At the PET-OMat-S (machine-learned potential) level, CsCl-type CoSi (Pm-3m) shows an energy relative to the P213 phase of 201.2 meV/atom.